Computed values

GGA-PBEsol run on Ruddlesden-Popper Ba₂SnO₄ (I4/mmm), +2% axial strain in the [110] direction finished: calculated band gap = 2.69 eV
PET-OMat-S (machine-learned potential) run on Y₃PdAg₂ (P4/mmm) (remark: without LO-TO splitting) finished: highest zone-center phonon frequency = 146 cm-1
GGA-PBEsol run on CoPt₄Zn (P4/mmm) (remark: doubtful) finished: magnetocrystalline anisotropy (positive for an easy axis) = -0.029 meV/atom, magnetocrystalline anisotropy per volume (positive for an easy axis) = -0.334 MJ/m³
r2SCAN-L run on LuPd₃Au (P1̄) finished: density of states within about 0.4 eV of the Fermi level = 0.516 states/eV per atom